First-principles data

Within mTASK, SnZr2S2Se4 [C2] is found to have a theoretical band gap of 0.81 eV. rock-salt TiN [Fm-3m] (+1.2% shear strain between [001] and [110]) was studied in hybrid DFT (HSE06), where its theoretical band gap equals 0.00 eV. Experiment gives unstrained TiN (rock-salt (B1), Fm-3m) a band gap of 0 eV (a metal, no gap). Rb4HCl2Br [P2/m] (+0.5% uniaxial strain along [100]) was studied in hybrid DFT (HSE06), where its theoretical band gap equals 4.43 eV. monoclinic RuCu2Al2 [Cm] was studied in hybrid DFT (HSE06), where its theoretical band gap equals 0.00 eV.